When orthorhombic P2Se5 (Fdd2, orthorhombic) is calculated with DFT (PBE), the conduction-band effective mass is 0.56 m_e.
We ran DFT (PBEsol) on rhombohedral AgCrS2 (R-3m, rhombohedral) and found that its ΔEf is -0.48 eV atom⁻¹.